First-principles data

Crystal  Symmetry  System  Functional  Remark  Reorganization energy in charge state +1, from the optimized geometry of charge state 0 [eV]
wurtzite ZnO  P63mc  N on O's site next to interstitial H, net spin 1 μB at charge +1 and 0 μB at charge 0, in a metastable form at charge 0  HSE06  from an extrapolated curve; such values missed their lab check  0.69